DFT results

HSE06 run on Y2CuO4 (Cmce) finished: calculated minimum direct energy gap = 3.40 eV, calculated density = 5.80 g/cc, signed distance to the hull of all other phases (positive above) = 35 meV atom⁻¹
r2SCAN run on Ir4Ge3 (P21/m) finished: magnetic moment per atom = 0.00 μB/atom
r2SCAN run on Cs2AgO(NO3) (P1), no spin finished: calculated density = 4.35 g/cc, cohesive energy of the solid = 3.47 eV per atom
r2SCAN+rVV10 run on Mn2VTe5 (C2) finished: formation energy = -0.38 eV per atom